Calculated properties

Crystal & Symmetry & Case & Theory & Result \\
\hline
WMnCo & Imma & - & DFT (r2SCAN) & largest on-site spin moment (sphere-integrated) 2.64 μ_B; mean spin-splitting energy over the uppermost 1 eV of the occupied bands 0.123 eV; mean spin splitting ⟨ΔE$_s$⟩ of the empty bands (lowest 1 eV) 0.15 eV; energy of the most stable non-altermagnetic spin configuration with respect to the most stable altermagnetic one 130 meV per magnetic atom \\
zircon-type SmAsO$_4$ & - & - & DFT (r2SCAN) & bulk modulus divided by modulus of rigidity 2.61; longitudinal elastic wave velocity (v$_l$) 5.94 km s⁻¹; shear wave velocity 2.99 km s⁻¹; mean sound velocity v$_m$ 3.36 km s⁻¹; θ$_D$ 417 K; theoretical minimum κ$_L$ 1.2 W m⁻¹ K⁻¹ \\
CaMgZn$_{10}$ & Pmmm & - & DFT (r2SCAN) & principal EFG component V$_{zz}$ at the Ca site 0.64 ×10²¹ V/m²; asymmetry parameter of the electric field gradient at Ca 0.24; Ca quadrupolar coupling magnitude 0.629 MHz; Ca NQR frequency ν$_{NQR}$ (highest line) 0.134 MHz; principal EFG component V$_{zz}$ at the Mg site 0.93 ×10²¹ V/m²; asymmetry parameter of the electric field gradient at Mg 0.14 \\
Li$_3$SrOsN$_3$ & R-3 & - & DFT (r2SCAN) & in-plane (ab) electron effective mass 1.9 m_e; electron effective mass along [001] 2.4 m_e \\
BaHfTe$_3$ & Pnma & - & r2SCAN+rVV10 & principal EFG component V$_{zz}$ at the Ba site -2.54 ×10²¹ V/m²; asymmetry parameter of the electric field gradient at Ba 0.62; Ba quadrupolar coupling magnitude 14.5 MHz; Ba NQR frequency ν$_{NQR}$ (highest line) 7.69 MHz; principal EFG component V$_{zz}$ at the Hf site -8.21 ×10²¹ V/m²; asymmetry parameter of the electric field gradient at Hf 0.06 \\
PuCu$_2$Si$_2$ & I4/mmm & - & DFT (r2SCAN) & average Bader volume per Pu atom 19.8 Å3; average Bader volume per Cu atom 13.5 Å3; average Bader volume per Si atom 16.2 Å3 \\
C$_{18}$H$_{32}$CdN$_6$O$_6$S$_2$ & P-1 & - & r2SCAN+rVV10 & average electron effective mass 13.00 m_e \\
Ca$_4$MgSn$_3$ & I4/mcm & - & DFT (r2SCAN) & first-neighbor distance r(Mg–Mg) 3.02 Å; first-neighbor distance r(Sn–Sn) 3.02 Å; NN Mg–Sn separation 3.03 Å; NN Ca–Sn separation 3.24 Å \\
Cs2CeGe2O6 & R-3m & - & r2SCAN+U & principal EFG component V$_{zz}$ at the Ge site -1.86 ×10²¹ V/m²; asymmetry parameter of the electric field gradient at Ge 0.00; Ge quadrupolar coupling magnitude 8.79 MHz; Ge NQR frequency ν$_{NQR}$ (highest line) 1.47 MHz; principal EFG component V$_{zz}$ at the O site 8.48 ×10²¹ V/m²; asymmetry parameter of the electric field gradient at O 0.14 \\
AgAu$_5$Zn$_2$ & Immm & - & DFT (r2SCAN) & electronic density of states N(E$_F$) with SO coupling 0.28 per eV per atom \\
Ba$_2$In$_2$Ge$_2$As & C2/m & - & DFT (r2SCAN) & 5p orbital population per Ba atom (occupied states) 6.0; barium 5p band centre (filled states only, Fermi level at zero) -13.47 eV; 5s orbital population per In atom (occupied states) 1.4; indium 5s band centre (filled states only, Fermi level at zero) -4.50 eV; 5p orbital population per In atom (occupied states) 1.8; 4s orbital population per Ge atom (occupied states) 1.6 \\
Hf$_2$Zr$_3$Si$_4$ & P2$_1$/c & - & DFT (r2SCAN) & DOS at the Fermi level 0.48 per eV per atom \\
Pa$_2$GeSbH$_2$ & P-3m1 & 121Sb Mössbauer parameters & DFT (r2SCAN) & chemical isomer shift of antimony with respect to InSb 1.02 mm/s; Sb quadrupole interaction eQV_zz -0.03 mm/s; principal EFG component V$_{zz}$ at the Sb site 0.058 ×10²¹ V/m²; asymmetry parameter of the electric field gradient at Sb 0.00 \\
Y$_8$Si$_3$Te$_3$S & R-3m & - & r2SCAN+rVV10 & formation energy from the elements -1.3 eV per atom \\
TaNi2Ir & Cmcm & - & DFT (r2SCAN) & elastic constant C$_{44}$ 85.7 GPa; elastic constant C$_{55}$ 84.0 GPa; elastic constant C$_{66}$ 123 GPa \\
K2CeS3 & C2/m & - & r2SCAN+rVV10 & centroid of the occupied S 3p PDOS (E$_{VBM}$ = 0) -0.89 eV \\
Fe$_2$Ni & P-3m1 & - & DFT (r2SCAN) & hyperbolic window width 0.00 eV; average interband ε₂ between 800 and 2500 nm 22 \\
Mg$_2$GaAl$_3$ & R-3m & - & DFT (r2SCAN) & 4s orbital population per Ga atom (occupied states) 1.2; gallium 4s band centre (filled states only, Fermi level at zero) -6.32 eV; 4p orbital population per Ga atom (occupied states) 2.6; gallium 4p band centre (filled states only, Fermi level at zero) -3.86 eV; 3p orbital population per Al atom (occupied states) 2.5; aluminum 3p band centre (filled states only, Fermi level at zero) -3.91 eV \\
Sr2Au2Al & C2/m & - & DFT (r2SCAN) & R at λ = 450 nm 54 %; R at λ = 550 nm 56 %; R at λ = 633 nm 64 %; R at λ = 650 nm 64 % \\
V$_2$CrPt$_8$ & C2/m & - & DFT (r2SCAN) & Cr quadrupolar coupling magnitude 2.36 MHz; Cr NQR frequency ν$_{NQR}$ (highest line) 1.31 MHz \\
Y$_2$Pt$_4$Ga$_3$Si & P-4m2 & - & DFT (r2SCAN) & calculated bandgap 0.0 eV \\
Mn(H$_2$PO$_4$)$_2$·2H$_2$O & P2$_1$/c & - & hybrid DFT (HSE06) & calculated lowest direct bandgap 5.81 eV \\
MnAu$_2$Zn$_2$ & C2/m & - & DFT (r2SCAN) & mean atomic volume 16 Å³ per atom \\
Pd$_4$InSi & Pnma & - & DFT (r2SCAN) & average partial charge on palladium by Bader partitioning -0.39 e; average partial charge on indium by Bader partitioning 0.66 e; average partial charge on silicon by Bader partitioning 0.91 e \\